Simulation summary

CsUO3Cl (space group P21/m) was studied in r²SCAN, where its energy of formation equals -2.94 eV/atom.